compound & space group & case & functional & remark & result \\
\hline
CsCl-type BeRh & - & - & LAK & not checked against measurements & product of bulk resistivity and electron mean free path, ρ₀λ, for constant mean free path 5.64 ×10⁻¹⁶ Ω m² \\
gas-phase reaction AlCl2(OiPr) → AlCl(OiPr) + Cl & - & - & a collision-limit estimate on CCSD(T)//PBE0-D3(BJ) & not checked against measurements & log10(k∞,max/s⁻¹) at 200 °C -36.6; log10(k∞,max/s⁻¹) at 300 °C -27.3; log10(k∞,max/s⁻¹) at 400 °C -20.7 \\
amorphous InZnO_x (In/Zn = 1/3) & - & O atom (bonded to 1 In and 3 Zn; 3.69 Å from the defect) at interstitial H (charge +1; as a hydroxyl; nearest metals Zn at 2.4 Å, Zn at 2.4 Å, Zn at 2.4 Å, In at 2.5 Å and In at 2.7 Å) & r2SCAN & such values missed their lab check; a learned potential made the glass & ¹⁷O C_Q 3.49 MHz; ηQ 0.34 \\
gaseous RuMeCl3⁺ & - & doublet, cation of: trichloro(methyl)ruthenium & ωB97X-D3(BJ) & - & ZPVE 1.097 eV; smallest harmonic wavenumber 24 cm-1; highest ν_harm 3189 cm-1 \\
the gas-phase dissociative electron attachment e⁻ + CH2FCHF2 → CH2FCF2 + H⁻ & - & parent molecule: 1,1,2-trifluoroethane & ωB97M-V//ωB97X-D3(BJ) & not checked against measurements & thermochemical threshold Eth(0 K) 3.52 eV \\
amorphous Ta2O5 with 4.7 OH/nm² & - & reaction MoCl5 → MoCl4* + Cl* at a full inhibitor layer of butanethiol (bound by BuSH + OH* → C4H9S* + H2O; 3.1 per nm²), 1.27 nm² cell & rev-vdW-DF2//r2SCAN+rVV10 & not checked against measurements; one patch of a glass that a learned potential made; other bonds change too; the slab has a lower form & reaction energy to the adsorbed products, relative to the separated reactants -0.33 eV \\
cubic diamond (carbon) & - & K_i, with the pure elements as reservoirs & r2SCAN with HSE06 band edges & a lower state may be missing; not converged with the cell's size; not checked against measurements & formation energy ΔEf with the Fermi level at the center of the bandgap 27.99 eV; lowest-formation-energy charge state at midgap 1 e \\
2H-MoS2 & P63/mmc & N on S's site, 2H polytype, at the measured lattice, charge 0, C3v symmetry, local vibrational mode: the 2nd highest of 3, 2-fold degenerate & r2SCAN & - & proportion of the vibrational mode's kinetic energy localised on the nitrogen of the defect 0.92; fraction of the mode's kinetic energy on a Mo atom 2.01 Å from the defect's N atom 0.02 \\